Calculated properties

When Ba3Ca2Mg7 in R-3m is calculated with DFT (r2SCAN), the E_f is -0.05 eV per atom.
When Al3NbSc6 in P21/m is calculated with DFT (r2SCAN), the worst-axis resistivity scaling figure of merit ρ0 × λ is 47.5 ×10⁻¹⁶ Ω m² and the spin polarisation of the current is 6 %.